DFT results

Formula  Space group  Case  Theory  Remark  Result
ZrO2  P42/nmc  Si on Zr's site  r2SCAN  this charge state isn't settled  Q_Bader(Si), q = -2 3.29 e
(110)-oriented ZnF2 surface  -  ligand transfer F* + SOCl2 → Cl* + SOFCl, which hands Cl to a top Zn atom (originally bonded to 5 F), 1.65 nm² surface cell  r²SCAN+rVV10  this method missed its lab check on barriers; a lower path may exist; a more strongly bound state lies off this path  highest overall barrier between any state and a later state, with the desorption step counted 0.99 eV
Hf(NH2)Cp2Cl2 adsorbed on Hf/N-terminated HfN(100)  -  -  optB88-vdW//rev-vdW-DF2  the same calculation in rev-vdW-DF2 missed its lab check; an adsorbate's ring lies on the surface, and has nearly left its metal  ΔEf (vs. Hf(s), CH4(g), HCl(g), NH3(g), H2(g)) 2.41 eV
amorphous In-Ga-Zn oxide (In:Ga:Zn = 2:1:3)  -  O atom (of a hydroxyl; neighbours Zn at 2.01 Å (which has 4 O), Ga at 2.19 Å (5 O), In at 2.21 Å (6 O); H at 0.980 Å; 0.98 Å from the defect) at interstitial H (charge +1; as a hydroxyl; nearest metals Zn at 2.3 Å, In at 2.3 Å, Zn at 2.4 Å, Ga at 2.7 Å and Zn at 3.0 Å), 1 eV broadening, energy scale calibrated to ZnO's measured peak  LAK with a full core hole on r²SCAN geometries  such values missed their lab check; a learned potential made the glass  oxygen K-edge XAS onset (0.25 Mb cross-section threshold) 533.32 eV; O K-edge XAS centroid (528–548 eV) 539.59 eV; 1st peak energy in O K-XANES (of 4 peaks) 535.1 eV; O K-edge photoabsorption peak location (no. 2 of 4) 536.3 eV; position of the 3rd of 4 oxygen K-edge X-ray absorption peaks 540.3 eV; E_peak (O K-edge XAS, peak 4 of 4) 545.2 eV
(0001)-oriented wurtzite Al0.86B0.14N between shorted (111)-oriented aluminum electrodes  -  8 cation layers thick, ordered alloy with minority cations in zigzag chains, fcc Al strained to match the film, abrupt interfaces, single domain  TASK on r²SCAN+rVV10 geometries  not checked against measurements; the electrode is strained by up to 5.2%; an electrode reconstructed  out-of-plane electric field E_film (negative if opposed to the polarization P) 0.4 MV/cm
the gas-phase ligand exchange RhCl(CO)2 + SiF4 → RhF(CO)2 + SiClF3  -  -  ωB97X-D3(BJ)  -  TS entropy at 298 K and 1 bar relative to separated reactants (singlet pathway, step 1 of 2) -178.4 J/(mol K); zero-point correction to the barrier measured from the separated reactants for step 1 of 2 on the singlet pathway 3.7 kJ mol⁻¹
deprotonation of [WOF(OH)2(H2O)2] in water to give [WOF(OH)3]⁻, H2O and H⁺  -  -  LC-ωPBE-D3(BJ)/SMD//B3LYP-D4 with no outer waters and a literature proton hydration energy  the same calculation in ωB97M-V/SMD missed its lab check; the method's mean absolute error on like measurements is 4.1 log units  pK_a at 25 °C 1.7
(0001)-oriented beta-Si3N4 with surface concentrations of 6.0 NH2/nm2 and 6.0 NH/nm2  -  reaction N-H* + SiMe4 → N-SiMe3* + CH4 (first ligand exchange), 1.50 nm² supercell  HSE06-D3(BJ)//r²SCAN+rVV10 with a ωB97M-V cluster correction  r2SCAN+rVV10 missed its lab check on barriers  Ea (from the adsorbed state) 2.42 eV; ΔETS (vs. separated reactants) 1.96 eV; reverse barrier from the adsorbed products 3.18 eV; overall barrier height including desorption, max(Ej − Ei) over all states i and later states j 2.42 eV
F-43m InP with [As_P] = 1.2×10²¹ cm⁻³ (6.25% of P sites)  -  periodically repeated neutral impurity, at the pure host's r2SCAN+rVV10 lattice constants, SOC not included  TASK on r²SCAN geometries  not checked against measurements  number of free carriers per dopant atom in the host bands 0.00
reconstructed OH-terminated amorphous SiO2 surface with 1.4 HCl/nm² added  -  recoil ejection of SiCl(OH) from the surface, whole SiCl(OH) group kicked along the outward surface normal, 2 Si–O bonds to the surface, group's Si atom 2.65 Å below the topmost atom, 1.45 nm² cell, 0 K  RPBE on r²SCAN geometries  not checked against measurements; a learned potential made the glass  frozen-fragment dissociation energy for loss of neutral SiCl(OH) 9.83 eV
wurtzite GaN  P63mc  Ru on Ga's site, charge -1, spin 2, about Cs symmetry, nucleus: N with 3 Ga at 1.90 Å and 1 Ru at 2.13 Å, 2.13 Å from the atom with the most spin  r²SCAN on HSE06 geometries  the ground state is unsure  ¹⁴N NQCC -0.96 MHz; net unpaired spin inside the atomic Voronoi polyhedron 0.169 electrons
amorphous In-Ga-Zn oxide (In:Ga:Zn = 1:1:4)  -  O atom (bonded to 2 In and 2 Zn; 2.91 Å from the defect) at an O vacancy holding two H (charge +2; as one H on metal and a hydroxyl; the missing O was bonded to 2 In and 2 Zn; nearest metals In at 1.9 Å, Zn at 2.1 Å, Zn at 2.2 Å, Ga at 3.1 Å and In at 3.2 Å)  r2SCAN  not checked against measurements; a learned potential made the glass; without the cell's charged background, about 0.2 eV higher per unit of positive charge; with the core hole its sign may differ  initial-state O 1s core-level shift (CLS) from the mean O binding energy in the defect-free film 0.04 eV; O 1s binding energy shift in the initial-state approximation, relative to the same atom without the defect 0.26 eV
a-In-Ga-O (cation ratio In:Ga = 2:1)  -  O atom (bonded to 2 In and 1 Ga; 2.53 Å from the defect) at an O vacancy holding one H (charge -1; as H on metal; the missing O was bonded to 2 In and 2 Ga; nearest metals In at 1.9 Å, Ga at 2.1 Å, In at 2.2 Å, Ga at 2.3 Å and Ga at 3.4 Å)  HSE06 on r²SCAN geometries  such values missed their lab check; a learned potential made the glass; it may ionize in a larger cell; metals trap two of the electrons, and in HSE06 such forms are almost never as stable as charge +1; includes a lasting rearrangement of the glass  ¹⁷O quadrupolar coupling constant C_Q 5.36 MHz
α-Al2O3  R-3c  Mg on Al's site next to Mg on Al's site, charge -1, spin 1/2, about C1 symmetry, nucleus: Al with 6 O at 1.83 to 1.95 Å, 1.95 Å from the atom with the most spin  r²SCAN on HSE06 geometries  -  aluminum-27 nuclear quadrupole coupling eQV_zz/h 2.42 MHz; net unpaired spin inside the atomic Voronoi polyhedron -0.005 electrons
carborundum  F-43m  B_C at the C core of the 90° Shockley partial dislocation, Burgers vector 1/6⟨112⟩, line along ⟨110⟩, glide plane (111), core structure: glide set, with the double-period reconstruction, one defect per 12.3 Å of line  HSE06 on r²SCAN geometries  not checked against measurements  equilibrium charge state q at the dislocation core for EF = E_VBM + Eg/2 0.00 e; ground-state charge of the defect in bulk material away from the dislocation, EF at the middle of the band gap -1 e; +1/0 charge-state transition energy at the dislocation core, referenced to the bulk valence band edge 1.07 eV; 0/-1 charge-state transition energy at the dislocation core, referenced to the bulk valence band edge 1.33 eV; charge transition level ε(+1/0) in the bulk, relative to the VBM 0.13 eV; charge transition level ε(0/-1) in the bulk, relative to the VBM 0.67 eV
Si-terminated bare CoSi2(111) surface (outermost trilayer Si-Co-Si)  -  N atom (bonded to 2 C and Al, and to Si of the surface; one of 2 alike) of intact adsorbed Al(NMe2)3, adsorption density 0.91 nm⁻²  r²SCAN on r²SCAN+rVV10 geometries  -  Bader charge on N in the ground state -1.60 e; Bader charge of N with the core hole (hole charge included) -1.37 e; gain in QTAIM electron population of the adsorbate due to the core hole (exaggerates the charge transfer) 0.43
a-Ga-Zn-O (cation ratio Ga:Zn = 1:2)  -  O atom (bonded to 1 Ga and 2 Zn; to 1 Ga and 3 Zn without the defect; 2.60 Å from the defect) at an O vacancy holding one H (charge -1; as H on metal; the missing O was bonded to 4 Zn; nearest metals Zn at 1.7 Å, Zn at 2.0 Å, Zn at 2.3 Å, Zn at 2.7 Å and Zn at 3.3 Å)  HSE06 on r²SCAN geometries  such values missed their lab check; a learned potential made the glass; it may ionize in a larger cell; metals trap two of the electrons, and in HSE06 such forms are almost never as stable as charge +1; includes a lasting rearrangement of the glass  ¹⁷O quadrupolar coupling constant C_Q 4.82 MHz
clean Al(111)  -  band of the C-O stretch of CO bonded to Mo (the lower in wavenumber of 2 such; 4 modes per cell) at the reacting site after the step Mo(CO)6 → Mo(CO)5* + CO*, cell area 1.1 nm²  r²SCAN+rVV10  such values missed their lab check in r2SCAN+rVV10; the product may have lower forms  ω_harm (intensity-weighted mean) 2033 cm^-1
TiO2-terminated tetragonal SrTiO3 (001), bare before modification, with 5.0 O/nm² substituted by 2 Br each  -  removal of one surface atom as TiBr4(g), 1.21 nm² surface cell  HSE06//r²SCAN+rVV10  not checked against measurements; a rebuilt layer, which a real surface needn't reach; an upper bound  removal energy at the easiest site found, with any ligands taken from the surface 1.14 eV
a-In-Ga-O (cation ratio In:Ga = 1:5)  -  O atom (bonded to 1 In and 2 Ga; 2.90 Å from the defect) at an O vacancy (charge +2; the missing O was bonded to 3 Ga; nearest metals Ga at 1.7 Å, Ga at 2.1 Å, Ga at 2.2 Å, Ga at 2.5 Å and Ga at 3.3 Å)  HSE06 on r²SCAN geometries  such values missed their lab check; a learned potential made the glass  ¹⁷O quadrupolar coupling constant C_Q 5.81 MHz
hexagonal wurtzite Zn0.67Mg0.33O(0001) slab between the Al-terminated (001) surfaces of two RhAl electrodes shorted together  -  t = 8 cation planes, ordered alloy with the scarcer cation in zigzag chains, RhAl (CsCl structure) with in-plane lattice set to the film's, uniformly polarized  r²SCAN+rVV10  this method missed its lab check; the electrode is strained by up to 5.8%; an interface reacted; a band edge is near the Fermi level in r2SCAN+rVV10, so carriers may spill into the film; includes any change in the interface's bonding  ΔφBn on switching P from pointing toward the electrode to pointing away from it -0.60 eV; effective screening length of the metal–ferroelectric interface -0.031 angstrom
CH3Br adsorbate on a Mo/Si-terminated (110) slab of tetragonal MoSi2  -  -  detailed balance with unit sticking on r²SCAN+rVV10//rev-vdW-DF2  the same calculation in rev-vdW-DF2 missed its lab check on binding energies  log10 of the desorption rate constant in s⁻¹ at 200 °C 6.5; log10 of the desorption rate constant in s⁻¹ at 300 °C 8.0; log10 of the desorption rate constant in s⁻¹ at 400 °C 8.9
nickel monoaluminide  Pm-3m  F-O pair (both atoms off-center substitutionals on Ni sites), CsCl structure type, 108-site cell, pair separation 4.52 Å (site separation 4.96 Å), no common host neighbour, F with 2 Al neighbours, O with 4 Al and 1 Ni neighbours  r2SCAN  not checked against measurements; may include binding to the vacancies beside the guests; the interaction reaches far, so further shells and periodic images may matter  binding energy of the complex (positive if association is favoured) 0.191 eV
near-interface O_3≡Si• defect in the nitrided SiO2/Si-strained Si0.75Ge0.25(110) stack  -  6.1 Å into the amorphous SiO2 from interface 1, total charge 0, reaction: Si• + H2O → Si-OH + H  RPBE  one path at one site in one model; the bonds that change differ from those named; only one step of a longer route, starting from an intermediate; not checked against measurements  apparent activation energy relative to the separated neutral dangling bond and gas-phase H2O 0.64 eV
InAl7N8  Cm  rhenium-on-indium substitution (Re_In), alloy with an ordered atomic arrangement  HSE06  spin-orbit coupling matters here, and is left out; less sure for a partly filled d or f shell; a charge may not be stable; the host's gap may be too narrow  (4+/3+) charge transition level above the VBM 0.13 eV; (4+/3+) charge transition level below the CBM 4.41 eV
interstitial O near the interface of amorphous Hf0.5Zr0.5O2 on amorphous SiO2  -  5.8 Å into the amorphous Hf0.5Zr0.5O2 from interface 2, bonded to 2 O at charge +2, bonded to 1 Hf + 2 Zr at charge -2  HSE06  one site in one model; the defect moves or rebonds away from this site; not converged with the cell's size; its depth differs with its charge; this method missed its lab check  effective correlation energy U_eff at charge state -1 -1.26 eV
α-AlF3(01-12) at its sixfold-coordinated site  -  ligand transfer F* + AlCl(CH3)2 → Cl* + AlF(CH3)2, which hands Cl to a top Al atom (originally bonded to 6 F; already with 1 Cl in place of as many F), 1.92 nm² surface cell  RPBE//r²SCAN+rVV10  not checked against measurements  binding energy of the reactant on the surface before reaction (negative if bound) -0.96 eV
bare monoclinic HfO2(-111)  -  O atom (bonded to C, and to Hf of the surface; O-C 1.27 Å, O-surface Hf 2.17 Å) of intact adsorbed W(CO)6, coverage 0.76 per nm²  PBEsol ΔSCF on r²SCAN+rVV10 geometries  its lab check passed, but had no case like this  O 1s core ionization energy (relative to the vacuum level of the surface with no adsorbate, calibrated using one experimental peak) 536.58 eV; oxygen 1s core-electron binding energy shift (ΔCEBE) from the same level in the substrate 0.92 eV
amorphous multicomponent oxide with In, Ga and Zn cations in a mole ratio of 3:2:1  -  O atom (bonded to 3 In and 1 Zn at 2.09 to 2.39 Å), no defects, quench #6  HSE06 on r²SCAN geometries  such values missed their lab check; a learned potential made the glass; the sign means little, as η is near 1  ¹⁷O quadrupolar coupling constant C_Q 2.77 MHz
a-Ga-Zn-O (cation ratio Ga:Zn = 1:5)  -  Ga atom (bonded to 4 O; 2.40 Å from the defect) at interstitial H (charge -1; as a hydroxyl; nearest metals Zn at 2.3 Å, Zn at 2.3 Å, Ga at 2.4 Å, Zn at 2.4 Å and Zn at 2.6 Å)  HSE06 on r²SCAN geometries  such values missed their lab check; a learned potential made the glass; it may ionize in a larger cell; metals trap two of the electrons, and in HSE06 such forms are almost never as stable as charge +1  nuclear quadrupole coupling constant C_Q of ⁷¹Ga 13.8 MHz
tetragonal (P42/nmc) ZrO2 with Se on 1.56% of the anion sites  -  variable-cell relaxation to zero stress, Zr32O63Se supercell  PBEsol  the same calculation in r2SCAN+rVV10 missed its lab check  energy relative to the polar orthorhombic Pca2_1 phase 39.0 meV per formula unit
prereaction complex for gas-phase formation of Rh(CH3CH2O)(CO)2 and HCl from RhCl(CO)2 and CH3CH2OH by protonolysis  -  multiplicity = 1  ωB97X-D3(BJ)  -  ΔS(298 K, 1 bar) relative to separated reactants -172.7 J/(mol K); q_Hirshfeld (first reactant fragment) -0.17 e